DFT results

* sarabauite (CaSb10O10S6), (001) surface plane, O termination above S: r2SCAN theoretical E_gap at the surface 1.93 eV
* LaCuRhSi2 in I4/mmm, #139, chemically disordered alloy: r2SCAN V/N 17 A^3/atom
* Cs2Pd(N3)4 in P21/c, O on N's site, site 4e at 0.23 0.52 0.08, in equilibrium with the phases into which the crystal would decompose: r²SCAN with HSE06 band edges ΔE_f(q = +1) with the Fermi energy at the VBM -0.25 eV, ΔE_f(q = 0) with the Fermi energy at the VBM 1.22 eV, ΔE_f(q = -1) with the Fermi energy at the VBM 3.08 eV
* D023-ZrGa3 in I4/mmm, #139, (001) surface plane, 2 Ga termination above Ga: r2SCAN WF 4.4 eV
* 2H-molybdenum disulphide, S vacancy defect neighboring substitutional F on the S site: r2SCAN E(0/-) - E_VBM 0.75 eV
* NbxTa1−xFeP (x = 0.25) in Pnma, #62, chemically disordered alloy: r2SCAN V/N 12 A^3/atom
* cubic Ga4AsP3 in P-43m, #215, H interstitial defect: r²SCAN with HSE06 band edges E(+/-) - E_VBM 1.11 eV, E_CBM - E(+/-) 0.83 eV
* hexagonal Ge3Sb2O9 in P63/m, #176: r²SCAN+rVV10 with HSE06 band edges n-type pinning energy below the conduction band minimum 1.26 eV
* tetragonal Zr3Pd4Bi2Sb2 in I-42m, #121, (001) surface plane, a half layer of ZrBi2 termination above 2 Pd, from the bulk band edges: HSE06 ionisation energy 4.3 eV
* rhombohedral Zn3In2Se6 in R3, #146, Se-on-Zn antisite, at the allowed chemical potentials that minimize its formation energy: r²SCAN+rVV10 with HSE06 band edges (remark: further charges may be stable) ΔE_f(q = +2) with the Fermi energy at the VBM 0.81 eV, ΔE_f(q = +1) with the Fermi energy at the VBM 0.91 eV, ΔE_f(q = 0) with the Fermi energy at the VBM 1.35 eV, ΔE_f(q = -1) with the Fermi energy at the VBM 2.90 eV, ΔE_f(q = -2) with the Fermi energy at the VBM 4.45 eV
* α-quartz SiO2 in P3221, As on Si's site next to Hf on Si's site: HSE06 (remark: As_Si–Hf_Si(-1) has rearranged away from the named sites; the host may rearrange around As_Si–Hf_Si(-1)) pair binding energy (As(Si)^{-} + Hf(Si)^{0} ⇌ (As(Si)–Hf(Si))^{-}, isolated defects minus complex) 1.16 eV
* Heusler Ni2TiGa in Fm-3m, #225, neutral Ni vacancy defect, at the Ni-rich extreme: r2SCAN formation energy E_f 0.7 eV
* rhombohedral ZrSnO3 in R-3, #148: r²SCAN+rVV10 electron affinity of an isolated layer 2.42 eV, monolayer thickness between outermost atomic centers 4.38 Å, layer strain upon isolation from the bulk 0.0 %, center-to-center distance between adjacent layers in the bulk 6.76 Å, minimum interatomic separation between neighbouring layers 3.91 Å
* monoclinic gallium(III) oxide, substitutional Mg on the Ga site neighboring substitutional Ca on the Ga site: PBE0 E(0/-) - E_VBM 1.42 eV, E(-/2-) - E_VBM 1.54 eV
* orthorhombic scandium molybdate, substitutional vanadium on the Sc site: DD-RSH-CAM (remark: further charges may be stable) E(2+/+) - E_VBM 0.90 eV, E_CBM - E(2+/+) 6.49 eV, E(+/0) - E_VBM 3.07 eV, E_CBM - E(+/0) 4.32 eV, E(0/-) - E_VBM 6.56 eV, E_CBM - E(0/-) 0.83 eV
* triclinic RbY(SeO3)Cl2 in P-1, #2, (010) surface plane, O termination above Cl, from the bulk band edges: r2SCAN ionisation energy 7.4 eV
* trigonal BaCaFe4O8 in P-31m, #162, (0001) surface plane, a half layer of Ca termination above 3 O, from the bulk band edges: r²SCAN+U electron affinity 0.5 eV
* orthorhombic CuAlTeSe in I212121, #24: r2SCAN theoretical SOC-corrected minimum direct gap 1.11 eV
* monoclinic AcBi3S6 in P21/m, #11, substitutional Sn on the Bi site, atomic position 2e: 0.06, 0.25, 0.16: HSE06 E(+/-) - E_VBM 1.09 eV, E_CBM - E(+/-) 0.95 eV
* orthorhombic manganese phosphide in Pnma, #62, (100) surface plane, a half layer of Mn termination above P: r2SCAN Δz of surface Mn (positive away from the slab center) 0.04 Å
* triclinic Na4CoO4 in P-1, #2, (10-1) surface plane, Na termination above NaO, from the bulk band edges: HSE06 ionisation energy 4.6 eV
* monoclinic Ca5GeSe6 in C2/m, #12, (10-1) surface plane, Ca5GeSe6 termination above Ca5GeSe6, from the bulk band edges: HSE06 electron affinity 2.1 eV
* triclinic Nb3S5 in P1, #1, (100) surface plane, NbS termination above S and NbS: r2SCAN WF 5.0 eV
* Ca3Mn2O6 in I4/mmm, (001) surface, ending in Mn over 2 O and, on the other side, ending in Ca over O: r²SCAN+U γ_avg 1.12 J/m², energy of the lowest unoccupied surface state below the CBM 0.42 eV, isotropic part of the mean tensile surface stress 1.7 N/m